According to r2SCAN, Ag3MgSc (space group #63) has an interband ε2 at 0.5 eV of 68, an interband ε2 at 0.75 eV of 43, an interband ε2 at 1 eV of 43, an interband ε2 at 1.25 eV of 23, an interband ε2 at 1.5 eV of 16 and an interband ε2 at 2 eV of 12.
According to r2SCAN, RhRu2Ta3 (space group #123) has an interband ε2 at 0.5 eV of 51, an interband ε2 at 0.75 eV of 102, an interband ε2 at 1 eV of 42, an interband ε2 at 1.25 eV of 22, an interband ε2 at 1.5 eV of 20 and an interband ε2 at 2 eV of 25.
At the r2SCAN level, PtRhNi (space group #63) shows an interband ε2 at 0.5 eV of 141, an interband ε2 at 0.75 eV of 75, an interband ε2 at 1 eV of 53, an interband ε2 at 1.25 eV of 43, an interband ε2 at 1.5 eV of 34 and an interband ε2 at 2 eV of 24.
At the r2SCAN level, In5Ir (space group #140) shows an interband ε2 at 3 eV of 21 and an interband ε2 at 5 eV of 6.8.
At the r2SCAN level, Rh5NbHf2 (space group #55) shows an interband ε2 at 0.5 eV of 80, an interband ε2 at 0.75 eV of 50, an interband ε2 at 1 eV of 38, an interband ε2 at 1.25 eV of 31, an interband ε2 at 1.5 eV of 27 and an interband ε2 at 2 eV of 23.
According to r2SCAN+rVV10, Pt2Te3 (space group #167) has an interband ε2 at 3 eV of 14 and an interband ε2 at 5 eV of 6.8.
According to r2SCAN, NiW2B2 (space group #71) has an interband ε2 at 0.5 eV of 69, an interband ε2 at 0.75 eV of 49, an interband ε2 at 1 eV of 39, an interband ε2 at 1.25 eV of 35, an interband ε2 at 1.5 eV of 29 and an interband ε2 at 2 eV of 23.
According to r2SCAN, SnSc6P2S3 (space group #12) has an interband ε2 at 0.5 eV of 32, an interband ε2 at 0.75 eV of 13, an interband ε2 at 1 eV of 11, an interband ε2 at 1.25 eV of 9.4, an interband ε2 at 1.5 eV of 9.9 and an interband ε2 at 2 eV of 11.
According to r2SCAN, In6Ag3Ba2 (space group #189) has an interband ε2 at 3 eV of 13 and an interband ε2 at 5 eV of 3.2.
According to r2SCAN, In2Pd8Se (space group #123) has an interband ε2 at 0.5 eV of 44, an interband ε2 at 0.75 eV of 69, an interband ε2 at 1 eV of 62, an interband ε2 at 1.25 eV of 50, an interband ε2 at 1.5 eV of 38 and an interband ε2 at 2 eV of 22.
According to r2SCAN, Al3ZnNb12 (space group #47) has an interband ε2 at 0.5 eV of 135, an interband ε2 at 0.75 eV of 58, an interband ε2 at 1 eV of 32, an interband ε2 at 1.25 eV of 31, an interband ε2 at 1.5 eV of 32 and an interband ε2 at 2 eV of 27.
According to r2SCAN, Al3Ga4Ag (space group #12) has an interband ε2 at 3 eV of 8.8 and an interband ε2 at 5 eV of 1.8.
According to r2SCAN, IrPt2 (space group P-3m1) has an interband ε2 at 3 eV of 12 and an interband ε2 at 5 eV of 4.8.
At the r2SCAN+rVV10 level, AlCuBa (space group #129) shows an interband ε2 at 0.5 eV of 43, an interband ε2 at 0.75 eV of 41, an interband ε2 at 1 eV of 26, an interband ε2 at 1.25 eV of 21, an interband ε2 at 1.5 eV of 19 and an interband ε2 at 2 eV of 8.9.
At the r2SCAN level, Sn3Pd4Ca2Sb (space group #115) shows an interband ε2 at 3 eV of 5.6 and an interband ε2 at 5 eV of 6.9.
According to r2SCAN, SnRh4Sb (space group #63) has an interband ε2 at 3 eV of 13 and an interband ε2 at 5 eV of 7.7.